{"formula": "SrCdF4", "sg": "R-3m", "xc": "GGA-PBEsol", "calculated largest energy gap near the Fermi level [eV]": 4.076, "calculated HOMO-LUMO gap [eV]": 4.076}
{"formula": "Ru3Sb", "sg": "Pm-3m", "case": "neutral Ru vacancy, 32-atom cell", "xc": "GGA-PBE", "density of states within about 0.4 eV of the Fermi energy [states/eV per atom]": 1.562}
{"formula": "w-BN", "case": "(11-20)-oriented surface, t_film = 3.8 Å", "lab value": "bulk BN (hexagonal, P63/mmc): band gap = 6.4 eV (approximate)", "xc": "GLLB-SC", "calculated E_g [eV]": 4.46}
{"formula": "MgScSe2I", "sg": "I-4m2", "xc": "r²SCAN", "cell parameter a [Å]": 4.313, "length of lattice vector c [Å]": 15.95}